Calculated properties

According to r²SCAN+rVV10, C12H30N4O4 (P-1) has a second-order elastic constant C24 of 12.6 GPa, a second-order elastic constant C25 of -7.8 GPa, a second-order elastic constant C26 of -10.2 GPa, a second-order elastic constant C34 of 2.9 GPa, a second-order elastic constant C35 of -0.6 GPa and a second-order elastic constant C36 of -3.1 GPa.
At the r²SCAN+rVV10 level, C12H17ClN2OS (P-1) shows a second-order elastic constant C11 of 18.8 GPa, a second-order elastic constant C12 of 7.3 GPa, a second-order elastic constant C13 of 5.1 GPa, a second-order elastic constant C22 of 24.4 GPa, a second-order elastic constant C23 of 11.7 GPa and a second-order elastic constant C33 of 25.1 GPa.
At the r2SCAN level, Mn5Ru6Ga (Cmmm) shows a second-order elastic constant C44 of 151 GPa, a second-order elastic constant C55 of 152 GPa and a second-order elastic constant C66 of 73.7 GPa.
According to r2SCAN, CaSc4Ga5 (P4/mmm) has a second-order elastic constant C11 of 82.5 GPa, a second-order elastic constant C12 of 64.7 GPa, a second-order elastic constant C13 of 63.7 GPa, a second-order elastic constant C33 of 91.8 GPa, a second-order elastic constant C44 of 65.1 GPa and a second-order elastic constant C66 of 66.5 GPa.
According to r²SCAN+rVV10, C12H17NOZn (P-1) has a second-order elastic constant C11 of 19.2 GPa, a second-order elastic constant C12 of 7.4 GPa, a second-order elastic constant C13 of 4.6 GPa, a second-order elastic constant C22 of 16.8 GPa, a second-order elastic constant C23 of 11.2 GPa and a second-order elastic constant C33 of 19.8 GPa.
At the r2SCAN level, AgSbF6 (Ia-3) shows a second-order elastic constant C11 of 51.7 GPa, a second-order elastic constant C12 of 27.7 GPa and a second-order elastic constant C44 of 13.0 GPa.
According to r²SCAN+U, CaV4O4(PO4)4 (P-1) has a second-order elastic constant C24 of 6.4 GPa, a second-order elastic constant C25 of -3.1 GPa, a second-order elastic constant C26 of -10.5 GPa, a second-order elastic constant C34 of 2.6 GPa, a second-order elastic constant C35 of -15.6 GPa and a second-order elastic constant C36 of -10.1 GPa.
According to r2SCAN, double perovskite Sr2LaBiO6 has a second-order elastic constant C11 of 179 GPa, a second-order elastic constant C12 of 99.3 GPa, a second-order elastic constant C13 of 72.2 GPa, a second-order elastic constant C22 of 202 GPa, a second-order elastic constant C23 of 69.5 GPa and a second-order elastic constant C33 of 196 GPa.